the study of adsorption in HSE06 (starting from r2SCAN's structures) predicts that the (110) surface plane of Sr-Cu-Al compound SrCu<sub>2</sub>Al<sub>3</sub> (Cmcm) has a HSE06 adsorption energy of S of -2.121 eV.